Simulation summary

Within DFT-PBEsol, Nb2OsB2 in P4/mnc is found to have a density of 11.24 g/cm³, an energy above competing phases of 24 meV/atom and a states at Fermi level of 0.49 per eV per atom.
Within DFT-r2SCAN, SrZrN2 in R-3m is found to have a calculated band gap of 0.63 eV.
Interstitial Ag in Gd3Ga5O12 in Ia-3d was studied in DFT-r2SCAN, where its volume that one added Ag atom takes up equals 26.8 Å³ and its change of the cell's net moment with one Ag atom added equals 0.93 μB.
Within DFT-r2SCAN, a (11-2) slab of Bi4Sb2S9 in C2/c (slab: large) is found to have an adsorption energy of CO by r2SCAN of -0.11 eV.
Hf7WO16 in Fm-3m was studied in DFT-r2SCAN, where its volume equals 10.7 Å³ per atom.
A (101) slab of Ga2SiTe in I-42d was studied in r²SCAN+D3, where its semilocal ionisation energy equals 4.73 eV and its semilocal electron affinity equals 3.65 eV.
Within r²SCAN+D4, germanium diarsenide in Pbam is found to have a bulk modulus of 26 GPa.
ZrVGe in I4/mmm was studied in DFT-PBEsol, where its formation energy equals -0.73 eV per atom.
Ge2Te2Se in Fdd2 was studied in DFT-HSE06, where its calculated least direct gap equals 2.19 eV.
Within DFT-r2SCAN, Mo32Si16S in I-42m (nonmagnetic calculation) is found to have a calculated band gap of 0.00 eV.
PbCu8Si3S12 in P1 was studied in B3LYP, where its calculated band gap with spin-orbit coupling equals 1.02 eV, its density equals 4.09 g/cm³ and its energy above competing phases equals 37 meV/atom.
Within DFT-r2SCAN, Ba4Bi2O in I4mm is found to have a volume of 37.9 Å³ per atom.
A (11-23) slab of HfNi6Si4 in R-3m (nonmagnetic calculation) was studied in DFT-PBEsol, where its work function equals 4.69 eV.
Within r²SCANh, Zn32PoO16S15 in I-4 is found to have a net magnetic moment of 0.00 μB per atom.
Sn4TeS3 in Pmn2_1 was studied in DFT-HSE06, where its calculated least direct gap equals 0.80 eV and its calculated band gap with spin-orbit coupling equals 0.62 eV.
Within G0W0@r²SCAN (with r²SCAN's spin-orbit coupling added), K2HgO2 in I4/mmm is found to have a calculated least direct gap by G0W0 with spin-orbit coupling of 4.55 eV and a calculated excess of the least direct gap over the band gap by G0W0 with spin-orbit coupling of 0.31 eV.